First-principles data

| Compound | Space group | Case | Theory | Solution enthalpy ΔH$_{sol}$ of lutetium [eV] | Solution energy of Lu referenced to its chemical potential at saturation [eV] | Lu solute misfit volume ΔV [Å^3] |
|---|---|---|---|---|---|---|
| ScHf$_6$N$_8$ | Fm-3m, No. 225 | dilute Lu dopant | r2SCAN | -2.31 | 0.79 | 3.3 |
| W$_7$Mo | R-3m, No. 166 | dilute Lu dopant | r2SCAN | 1.17 | 1.17 | 5.3 |